First-principles data

Task: estimate the SG4 result for CoHf₂Si₂ (space group C2/m).
Answer: average DOS within approximately ±0.4 eV of the Fermi level 0.592 states/eV per atom